Calculated properties

r²SCAN+U+rVV10 gives trigonal CrWCl$_{6}$ (chromium tungsten chloride) (No. 162) a magnetic moment per atom of 0.00 μ_B/atom. r²SCAN+U+rVV10 fit to orders, Monte Carlo predicts that CsCrBrCl2 (P4/mbm) has a Curie temperature from energy mapping of 224 K. r²SCAN+rVV10 predicts that monoclinic RbTlBr$_{3}$ (rubidium thallium bromide) (No. 14) has a calculated density of 4.88 g/cm^3, a decomposition energy ΔE$_{d}$ (compound minus competing phases) of 12 meV/atom and a cohesive energy per atom of 2.77 eV/atom. r2SCAN meta-GGA gives hexagonal Hf-Ni compound HfNi$_{5}$ (No. 191) a magnetic moment per atom of 0.26 μ_B/atom. r2SCAN meta-GGA gives rhombohedral Li$_{5}$DyS$_{4}$ (lithium dysprosium sulfide) (No. 166) a V/N of 18.1 Å^3/atom. r²SCAN+U predicts that ramsdellite MnO$_{2}$ (No. 62) has a max. AM spin splitting of 0.23 eV, an average altermagnetic spin splitting of 0.028 eV and an energy by which the lowest altermagnetic ordering is favored over its best non-AM competitor of 7.0 meV per magnetic atom. r2SCAN meta-GGA predicts that hexagonal La-Ga-Al compound LaGaAl (No. 187) has a calculated band gap of 0.00 eV. r2SCAN meta-GGA predicts that CdRh2Se4 (Fd-3m) has an E$_{f}$ of -0.58 eV/atom. r2SCAN meta-GGA predicts that tetragonal Y-Ni-Al compound YNi$_{7}$Al$_{4}$ (No. 123) has a magnetic moment per atom of 0.00 μ_B/atom. r²SCAN+U predicts that monoclinic Sr$_{2}$FeWO$_{6}$ (strontium iron tungsten oxide) (No. 12) has a calculated density of 6.69 g/cm^3. r²SCAN+rVV10 gives orthorhombic BaCu$_{3}$O$_{4}$ (barium copper oxide) (No. 65) a bulk elastic modulus of 92 GPa. an optimally tuned hybrid (PBE-based, with a spin-orbit correction) gives rhombohedral CsTaF$_{6}$ (cesium tantalum fluoride) (No. 148) a calculated E$_{g}$^dir − E$_{g}$ (optimally tuned hybrid) of 0.10 eV.